[r²SCAN] orthorhombic ScHfTi5Nb in Amm2: density = 6.150 g/cm³, mean distance to the nearest neighbour = 2.849 Å, lattice constant a = 4.693 Å, lattice constant b = 6.233 Å, lattice constant c = 10.26 Å, mean distance from the Nb site to its 12 nearest neighbours = 3.007 Å
[PBEsol] orthorhombic TaRh3Co3Al in Amm2: density of states within about 0.2 eV of the Fermi level = 0.943 states/eV per atom, shear modulus (Hill average) = 102.4 GPa, Young's modulus (Hill average) = 271.0 GPa, Poisson's ratio (Hill average) = 0.323, longitudinal speed of sound in a polycrystal = 5.877 km/s, transverse speed of sound in a polycrystal = 3.005 km/s